First-principles data

With HSE06 hybrid DFT, we obtain for the C₁₂H₂₄MgO₂ (010) surface (space group P-1) (H (out of H₂C) termination above H (out of 4 H), H, half a plane of C, half a plane of C, 3 H (out of 4 H), H, HC (out of H₂C) and H₂C, from the bulk band edges) an ionization potential of 4.00 eV.